At the r2SCAN level, GdCuO$_2$ [P6$_3$/mmc] shows a volume of 16.0 Å³ per atom. According to r2SCAN, NaCaB$_4$C$_4$ [I422] (spin-orbit: if heavy) has an electrical resistivity due to phonon scattering at 300 K in the direction of highest conductivity (r²SCAN plus any spin-orbit coupling correction) of 18.49 μΩ·cm, a resistivity anisotropy ρ$_{max}$/ρ$_{min}$ (r2SCAN, with any spin-orbit correction) of 2.45, a phonon-limited resistivity at 77 K from the Ziman formula (r2SCAN, including any spin-orbit correction) of 1.83 μΩ·cm, a temperature coefficient of the phonon-limited resistivity at 300 K of 0.513 % per K, an electron transport relaxation time τ$_{tr}$ at 300 K (Drude model, r2SCAN, incl. any SOC correction) of 17.2 fs and a r2SCAN plasma energy including any spin-orbit correction of 3.52 eV.